PBEsol predicts that wurtzite-stannite Cu₂CdSiSe₄ has an enthalpy of formation of -0.36 eV atom⁻¹.

RPBE+D3 predicts that monoclinic Sn₂GeSi [No. 12] (remark: doubtful: it includes the strain energy of another functional's geometry) has an enthalpy of formation of 0.12 eV atom⁻¹.

LDA predicts that a sheet of CdI2 [R3m] (1 layer) (remark: doubtful: it includes the strain energy of another functional's geometry) has an enthalpy of formation of -0.83 eV atom⁻¹.

LDA predicts that triclinic Zn₂Cs₂B₂AsP₃O₁₆ [No. 1] has an enthalpy of formation of -2.42 eV atom⁻¹.

PET-MAD-S 1.6 (machine-learned potential) predicts that a two-dimensional crystal of PtZrSn₂S₈ has an enthalpy of formation of -0.78 eV atom⁻¹.

r²SCAN predicts that a two-dimensional crystal of rhombohedral dibismuth tritelluride [No. 166] (1 layer) (remark: doubtful: it includes the strain energy of another functional's geometry) has an enthalpy of formation of -0.25 eV atom⁻¹.

PBE gives trigonal TaGeSi [No. 153] (remark: doubtful: it includes the strain energy of another functional's geometry) an enthalpy of formation of -0.32 eV atom⁻¹.

LDA predicts that a two-dimensional crystal of monoclinic Sn₂ZrS₃Se₃ [No. 8] (1 layer) (remark: doubtful: it includes the strain energy of another functional's geometry) has an enthalpy of formation of -0.69 eV atom⁻¹.